First-principles data

a shorted capacitor of wurtzite Al0.67Sc0.33N (0001) between Mo(110) electrodes, 8 cation planes thick, ordered alloy with zigzag chains of the rarer cation, bcc Mo strained to fit the film, abrupt single-domain model, with 1/3 N added for each outermost cation at its top interface, polarized away from the top interface by PBEsol on r²SCAN+rVV10 geometries (remark: not checked against measurements; an electrode reconstructed; includes any change in the interface's reconstruction) -> formation energy with respect to the stoichiometric interface and N₂ at 0 K, without corrections -1.12 eV per N added
wurtzite-structured Al₀.₆₇Sc₀.₃₃N(0001) thin film with ruthenium (0001) top and bottom electrodes shorted together, 8 cation planes thick, ordered alloy with zigzag chains of the rarer cation, hcp Ru strained to fit the film, abrupt single-domain model, with 2/3 N added for each outermost cation at its top interface, polarized away from the top interface by r²SCAN+rVV10 (remark: not checked against measurements; includes any change in the interface's reconstruction) -> formation energy with respect to the stoichiometric interface and N₂ at 0 K, without corrections 0.57 eV per N added
a shorted capacitor of wurtzite AlN (0001) between Ru(0001) electrodes, 8 cation planes thick, hcp Ru strained to fit the film, abrupt single-domain model, with 1 N added for each outermost cation at its top interface, polarized toward the top interface by PBEsol with a finer k-mesh on r²SCAN+rVV10 geometries (remark: not checked against measurements; includes any change in the interface's reconstruction) -> formation energy with respect to the stoichiometric interface and N₂ at 0 K, without corrections -0.93 eV per N added